Si(001)/NiSi interface, with Ga segregation by r2SCAN with HSE06 band edges (remark: this method failed its lab check) → n-type barrier height 0.58 eV, p-type barrier height 0.54 eV
antiperovskite Ti3AlN(111) on a fcc Au(111) substrate by r2SCAN+rVV10 → work per unit area to separate the interface into two free surfaces 4.12 J/m^2, smallest cross-interface atomic separation 2.69 Å, work function difference (Ti3AlN minus Au) -0.53 eV
monoclinic Pt6Si5(001) on top of cubic GaN(110) by r2SCAN+rVV10 with HSE06 band edges (remark: this method failed a lab check: a barrier's change between two metals on one substrate) → n-type barrier height 0.52 eV, p-type barrier height 2.49 eV
GaN channel with an a-Y0.6Hf0.4O1.7 dielectric by r²SCAN (remark: a learned potential made the glass) → dielectric film density 6.639 g/cm3, ion-clamped dielectric constant of the insulator 3.904
Pb(001)–Al2O3(01−12) (corundum structure) interface by r2SCAN+rVV10 → interfacial distance 2.74 Å
tetragonal VNi3(001) on a tetragonal Ba4Sb2O(001) substrate by r2SCAN+rVV10 → smallest cross-interface atomic separation 2.46 Å, interfacial dipole 2.24 eV
Al0.375Ga0.625As0.9375Sb0.0625/Hg0.1875Zn0.8125S0.5625Te0.4375 on Ge(110) by HSE06 + SOC (remark: this method failed a lab check: barrier for electrons) → conduction-band offset (Hg0.1875Zn0.8125S0.5625Te0.4375 minus Al0.375Ga0.625As0.9375Sb0.0625) -0.354 eV
Si(111)/Hf2Si interface, with Ge segregation by r²SCAN → energy per unit interface area 0.99 J/m^2